DFT results

CrZn4 (I4/m), (110) surface, 8.4 Å film | HSE12s (remark: doubtful) | near-EF spin polarization: -24.54 %
Co5Ni3Si4 (Pm), As-for-Si substitution (site 4 of 4), 1 in 8 | r2SCAN+rVV10 | near-Fermi-level density of states (DOS, window half-width ≈ 0.4 eV): 0.755 states/eV per atom